L11 PtPd (R-3m) by r2SCAN meta-GGA => lattice parameter a 2.764 angstrom, unit-cell parameter c 13.66 angstrom, density ρ 16.63 g/cc, nearest-neighbor distance averaged over all atoms 2.764 angstrom
InGaAl2P2Sb2 (P2), +2.4% biaxial strain in the (001) plane by HSE06 hybrid DFT (remark: without LO-TO splitting) => highest phonon wavenumber at q = 0 (without LO–TO splitting) 368 cm^-1
Ta2NbCN2 (Imm2) by HSE06 hybrid DFT => formation energy per atom -0.99 eV per atom
IO6PtRb (P312), in the unit cell of KPtO6I by evGW@r2SCAN => calculated energy band gap 5.08 eV
ordered PbS0.25Se0.75 (P4/mmm) by PET-OMAD-S (machine-learned potential) => volume 27.8 Å³ per atom
chalcopyrite zinc silicon nitride, at 5 GPa by GLLB-SC => calculated direct gap E_g,dir 5.394 eV
HfN2OZr (I4mm) by PBEsol+U (remark: doubtful) => electron effective mass m* 0.32 mₑ
As2BiGa4P (Amm2) by r2SCAN+rVV10 => formation energy per atom -0.26 eV per atom
Ca2IrN2Rh (Pmmm) by DFT (PBEsol) => elastic Debye temperature θ_D 373.7 K
ordered Ge0.75Si0.25 (P-4m2), at 6 GPa by DFT-LDA (remark: doubtful) => electron effective mass m* 0.38 mₑ
Ga2SbS4 (I4/m), +2.4% biaxial strain in the (001) plane by HSE06 hybrid DFT (remark: doubtful: a missing or small moment may come from starting with too little spin, or none) => density of states N(E) averaged over approximately E_F ± 0.2 eV 0.694 states/eV per atom
Na2BF5 (I41/amd) by PET-MAD-S 1.6 (machine-learned potential) => volume 13.2 Å³ per atom
La2O5Se (Aem2), at 2 GPa by r2SCAN meta-GGA => lattice parameter a 11.11 angstrom, cell length b 16.51 angstrom, unit-cell parameter c 5.680 angstrom, density ρ 5.571 g/cc, nearest-neighbor distance averaged over all atoms 1.978 angstrom, minimum distance from O to its nearest neighbors 1.687 angstrom
silicon sesquitelluride (Si2Te3) (R-3m) by rVV10 (remark: without LO-TO splitting) => highest phonon wavenumber at q = 0 (without LO–TO splitting) 302 cm^-1
MnFeO2 (P4/mmm) by HSE06 hybrid DFT => net magnetization 2.15 Bohr magnetons per atom
AlBa (Pm-3m), in the unit cell of BaMg by HSE03 => density of states N(E) averaged over approximately E_F ± 0.2 eV 0.753 states/eV per atom, mean carrier speed at the Fermi energy 5.770 10⁵ m/s